Formula  Case  Theory  Remark  Result
one Cl atom replacing one O atom in a-In2O3  replacing O that was bonded to In at 2.06, 2.13, 2.21 and 2.44 Å, Fermi energy at the conduction band edge, with respect to ½Cl2 and ½O2  r2SCAN  a learned potential made the glass; not checked against measurements; one site in one model  E_form, charge state +1 1.42 eV
O* on Rh(111) with 7.6 pre-adsorbed O* per nm²  supercell area of 1.57 nm²  r²SCAN+rVV10//rev-vdW-DF2  the same calculation in rev-vdW-DF2 missed its lab check on clean surfaces; the search may have missed a lower arrangement of the layer; the slab's lower magnetic state isn't used  formation energy with H2O(g) and H2(g) as reference states 0.99 eV